Calculations on Al12P9Sb2As (Cm) with r2SCAN meta-GGA yield a mass density of 2.894 g/cm^3, an average nearest-neighbor distance of 2.393 angstrom, a lattice parameter a of 6.860 angstrom, a unit-cell edge length b of 11.88 angstrom, a unit cell dimension c of 13.17 angstrom and a β angle of the conventional unit cell of 100.0 °.